{"formula": "RuO2", "sg": "P42/mnm", "case": "(100) surface, 4.5 Å film", "xc": "GGA-PBEsol", "γ_surf [J m⁻²]": 1.71}
{"formula": "Si2CGe", "sg": "Pmn21", "case": "(100) surface, 3.4 Å film", "xc": "GGA-PBE", "γ_surf [J m⁻²]": 0.80}
{"formula": "AlP", "sg": "R-3m, rhombohedral", "case": "(0001) surface plane, thickness t = 19.7 Å", "xc": "GGA-PBE", "γ_surf [J m⁻²]": 1.44}
{"formula": "orthorhombic tridymite (SiO2)", "sg": "C222_1, orthorhombic", "case": "(110) surface plane, thickness t = 4.4 Å", "xc": "GGA-PBEsol", "remark": "doubtful: it includes the strain energy of another functional's geometry", "γ_surf [J m⁻²]": 0.64, "lab value": "SiO2 (phase not stated): mean surface energy 0.287 J/m²"}
{"formula": "Sb4SeTe5", "sg": "Cm, monoclinic", "case": "(010) surface plane, thickness t = 4.2 Å", "xc": "r2SCAN meta-GGA", "remark": "doubtful: it includes the strain energy of another functional's geometry", "γ_surf [J m⁻²]": 0.13}
{"formula": "Al2B2As3Sb", "sg": "Cm, monoclinic", "case": "(010) surface plane, thickness t = 3.7 Å", "xc": "PBEsol+D3(BJ)", "remark": "doubtful: it includes the strain energy of another functional's geometry", "γ_surf [J m⁻²]": 0.89}
{"formula": "Ti", "sg": "P6/mmm, hexagonal", "case": "(11-20) surface plane, thickness t = 6.9 Å", "xc": "GGA-PBE", "γ_surf [J m⁻²]": 2.11, "lab value": "Ti (phase not stated): mean surface energy 1.69 J/m² (at melting point)"}
{"formula": "wurtzite AgBr", "case": "(11-20) surface plane, thickness t = 8.7 Å", "xc": "GGA-PBE", "remark": "doubtful: it includes the strain energy of another functional's geometry", "γ_surf [J m⁻²]": 0.08}
{"formula": "CuSe2", "sg": "Pnnm, orthorhombic", "case": "(010) surface plane, thickness t = 9.2 Å", "xc": "GGA-PBE", "remark": "doubtful: it includes the strain energy of another functional's geometry", "γ_surf [J m⁻²]": 0.05}
{"formula": "hexagonal Laves phase CaMg2", "case": "(10-10) surface plane, thickness t = 10.8 Å", "xc": "SevenNet-0 (machine-learned potential)", "γ_surf [J m⁻²]": 0.39}
{"formula": "CaZnO2", "sg": "R-3m, rhombohedral", "case": "(11-20) surface plane, thickness t = 8.0 Å", "xc": "r2SCAN meta-GGA", "γ_surf [J m⁻²]": 1.41}
{"formula": "Y4AgHg2In", "sg": "R-3m", "case": "(11-20) surface, 5.2 Å film", "xc": "PET-MAD-S 1.6 (machine-learned potential)", "γ_surf [J m⁻²]": 1.03}
{"formula": "ZrTaIr2Si2", "sg": "Pmn21", "case": "(100) surface, 7.7 Å film", "xc": "r2SCAN meta-GGA", "remark": "doubtful: it includes the strain energy of another functional's geometry", "γ_surf [J m⁻²]": 2.79}
{"formula": "AgCd", "sg": "Pm-3m", "case": "(110) surface, 11.7 Å film", "xc": "r²SCAN+D3(BJ)", "remark": "doubtful: it includes the strain energy of another functional's geometry", "γ_surf [J m⁻²]": 1.11}
{"formula": "MgZrN2", "sg": "R-3m, rhombohedral", "case": "(11-20) surface plane, thickness t = 6.4 Å", "xc": "rVV10", "remark": "doubtful: it includes the strain energy of another functional's geometry", "γ_surf [J m⁻²]": 2.48}
{"formula": "LaYAl6", "sg": "P-6m2, hexagonal", "case": "(11-20) surface plane, thickness t = 16.1 Å", "xc": "GGA-PBEsol", "γ_surf [J m⁻²]": 1.30}
{"formula": "CuGaSSe", "sg": "P3m1, trigonal", "case": "(11-20) surface plane, thickness t = 7.9 Å", "xc": "PET-OMat-S (machine-learned potential)", "γ_surf [J m⁻²]": 0.15}
{"formula": "GaAl2As3", "sg": "Imm2, orthorhombic", "case": "(010) surface plane, thickness t = 6.1 Å", "xc": "r2SCAN meta-GGA", "γ_surf [J m⁻²]": 0.93}
{"formula": "NbP", "sg": "I4_1md, tetragonal", "case": "(110) surface plane, thickness t = 7.0 Å", "xc": "DFT-LDA", "remark": "doubtful: it includes the strain energy of another functional's geometry", "γ_surf [J m⁻²]": 2.65}
{"formula": "CoNiGe2", "sg": "Pmn2_1, orthorhombic", "case": "(010) surface plane, thickness t = 5.3 Å", "xc": "GGA-PBEsol", "γ_surf [J m⁻²]": 2.34}
{"formula": "LaLuO3", "sg": "P3m1", "case": "(11-20) surface, 5.6 Å film", "xc": "PBE+D3", "remark": "doubtful: it includes the strain energy of another functional's geometry", "γ_surf [J m⁻²]": 1.39}
{"formula": "Mg2CdZnO4", "sg": "P4mm, tetragonal", "case": "(110) surface plane, thickness t = 4.4 Å", "xc": "GGA-PBEsol", "γ_surf [J m⁻²]": 0.73}
{"formula": "Zn3S2Se", "sg": "P3m1, trigonal", "case": "(11-20) surface plane, thickness t = 3.9 Å", "xc": "DFT-LDA", "remark": "doubtful: it includes the strain energy of another functional's geometry", "γ_surf [J m⁻²]": 0.49}
{"formula": "SrFe2As2", "sg": "I4/mmm, tetragonal", "case": "(101) surface plane, thickness t = 3.8 Å", "xc": "r2SCAN meta-GGA", "remark": "doubtful: it includes the strain energy of another functional's geometry", "γ_surf [J m⁻²]": 1.23}
{"formula": "ZrTaC2", "sg": "R-3m, rhombohedral", "case": "(10-10) surface plane, thickness t = 4.6 Å", "xc": "GGA-PBEsol", "γ_surf [J m⁻²]": 4.08}
{"formula": "BaLu2Zr", "sg": "P-6m2, hexagonal", "case": "(11-20) surface plane, thickness t = 3.5 Å", "xc": "GGA-PBE", "remark": "doubtful: it includes the strain energy of another functional's geometry", "γ_surf [J m⁻²]": 1.02}
{"formula": "K", "sg": "Im-3m, cubic", "case": "(001) surface plane, thickness t = 10.4 Å", "xc": "r2SCAN meta-GGA", "γ_surf [J m⁻²]": 0.12, "lab value": "K (Im-3m): mean surface energy 0.12 J/m²"}
{"formula": "MnP-type PtSi", "case": "(001) surface plane, thickness t = 8.9 Å", "xc": "SevenNet-0 (machine-learned potential)", "γ_surf [J m⁻²]": 0.82}
{"formula": "antifluorite Li2S", "case": "(110) surface plane, thickness t = 10.1 Å", "xc": "PET-OMAD-S (machine-learned potential)", "γ_surf [J m⁻²]": 0.58}
{"formula": "Co2Pd", "sg": "P-3m1, trigonal", "case": "(11-20) surface plane, thickness t = 3.8 Å", "xc": "DFT-LDA", "γ_surf [J m⁻²]": 2.55}
{"formula": "MnP-type IrSi", "sg": "Pnma", "case": "(001) surface, 12.5 Å film", "xc": "GGA-PBE", "remark": "doubtful: it includes the strain energy of another functional's geometry", "γ_surf [J m⁻²]": 2.29}
{"formula": "Ag3PS4", "sg": "Pmn2_1, orthorhombic", "case": "(100) surface plane, thickness t = 7.5 Å", "xc": "r2SCAN meta-GGA", "γ_surf [J m⁻²]": 0.30}